Q: What does optB88-vdW give for Mn2NiMoO6 (R3) (remark: doubtful)?
A: The magnetic moment per atom is 0.77 μB per atom.

Q: What does MS1 give for tetragonal CeIrSn3 (I4mm, No. 107) (keeping the CeIrGe3 lattice)?
A: The magnetic moment per atom is 0.19 μB per atom.